Calculated properties

- rhombohedral YCr2AlO6 (R3), R3-ordered, unlike-pair fraction 100%: PBEsol+DMFT max. long-lived d moment (PM state) 2.915 μB, largest equal-time local magnetic moment of any d shell 3.058 μB
- tetragonal CoRuAl (I4mm): PBEsol+DMFT max. long-lived d moment (PM state) 0.700 μB, largest equal-time local magnetic moment of any d shell 1.546 μB, effective mass enhancement 1.891
- tetragonal CaTiN2 (I-42d): PBEsol+DMFT max. long-lived d moment (PM state) 0.034 μB, largest equal-time local magnetic moment of any d shell 1.379 μB
- tetragonal CoPdAs (P4/nmm): PBEsol+DMFT max. long-lived d moment (PM state) 0.042 μB, largest equal-time local magnetic moment of any d shell 1.389 μB, effective mass enhancement 1.181
- tetragonal Ti3RuCoCu (I4/mmm), -0.75% isotropic strain within the (001) plane: PBEsol+DMFT max. long-lived d moment (PM state) 0.479 μB, largest equal-time local magnetic moment of any d shell 1.635 μB, effective mass enhancement 1.426
- orthorhombic Sc3Mn2IrSnGe2 (Amm2): PBEsol+DMFT max. long-lived d moment (PM state) 2.929 μB, largest equal-time local magnetic moment of any d shell 3.219 μB
- tetragonal Hf2CrZn (P4/mmm), lattice parameters set to Ti2CrZn values: PBEsol+DMFT max. long-lived d moment (PM state) 0.417 μB, largest equal-time local magnetic moment of any d shell 1.901 μB, effective mass enhancement 1.225
- hexagonal Hf6RhSn2 (P-62m): PBEsol+DMFT max. long-lived d moment (PM state) 0.000 μB, largest equal-time local magnetic moment of any d shell 1.249 μB, effective mass enhancement 1.005
- Y2NiO4 (I4/mmm), on the lattice of La2NiO4: PBEsol+DMFT max. long-lived d moment (PM state) 1.833 μB, largest equal-time local magnetic moment of any d shell 1.884 μB
- orthorhombic Y2Fe3CoGe4 (C222): PBEsol+DMFT max. long-lived d moment (PM state) 0.493 μB, largest equal-time local magnetic moment of any d shell 1.798 μB, effective mass enhancement 1.482
- monoclinic HfMoSn2S8 (C2/m), +1.6% equibiaxial strain in (001), other strain components zero: PBEsol+DMFT max. long-lived d moment (PM state) 1.180 μB, largest equal-time local magnetic moment of any d shell 2.044 μB
- cubic Ti3W5 (Im-3m): PBEsol+DMFT max. long-lived d moment (PM state) 0.144 μB, largest equal-time local magnetic moment of any d shell 1.596 μB, effective mass enhancement 1.062
- hexagonal HoFe3Zn2 (P6/mmm): PBEsol+DMFT max. long-lived d moment (PM state) 1.453 μB, largest equal-time local magnetic moment of any d shell 2.169 μB, effective mass enhancement 3.539
- Fe4PtPd (F-43m): PBEsol+DMFT max. long-lived d moment (PM state) 2.002 μB, largest equal-time local magnetic moment of any d shell 2.456 μB
- Co3Al2 (R-3m): PBEsol+DMFT max. long-lived d moment (PM state) 0.522 μB, largest equal-time local magnetic moment of any d shell 1.471 μB, effective mass enhancement 1.893
- MnAuNiAl (Pmmm), on the lattice of MnRhNiAl: PBEsol+DMFT max. long-lived d moment (PM state) 3.358 μB, largest equal-time local magnetic moment of any d shell 3.528 μB
- ScTiPd (P-62m), on the lattice of ScTiNi: PBEsol+DMFT max. long-lived d moment (PM state) 0.206 μB, largest equal-time local magnetic moment of any d shell 1.685 μB, effective mass enhancement 1.142
- orthorhombic MgMn3SeTe3 (Amm2): PBEsol+DMFT (remark: not the ground state) max. long-lived d moment (PM state) 4.848 μB, largest equal-time local magnetic moment of any d shell 4.863 μB
- rhombohedral Na2ZnMnCl6 (R3): PBEsol+DMFT max. long-lived d moment (PM state) 4.850 μB, largest equal-time local magnetic moment of any d shell 4.865 μB
- cubic HfMnCoRh (F-43m), +1% axial strain in the [001] direction: PBEsol+DMFT max. long-lived d moment (PM state) 3.852 μB, largest equal-time local magnetic moment of any d shell 3.964 μB
- MoPt2Cd (P4/mmm): PBEsol+DMFT max. long-lived d moment (PM state) 0.066 μB, largest equal-time local magnetic moment of any d shell 1.785 μB, effective mass enhancement 1.080
- La2FeRu2Ni (C2/m): PBEsol+DMFT max. long-lived d moment (PM state) 2.338 μB, largest equal-time local magnetic moment of any d shell 2.655 μB
- TiRh2Ga (Fm-3m): PBEsol+DMFT max. long-lived d moment (PM state) 0.111 μB, largest equal-time local magnetic moment of any d shell 1.516 μB, effective mass enhancement 1.152
- monoclinic WTiS4 (Cm): PBEsol+DMFT max. long-lived d moment (PM state) 0.107 μB, largest equal-time local magnetic moment of any d shell 1.514 μB, effective mass enhancement 1.042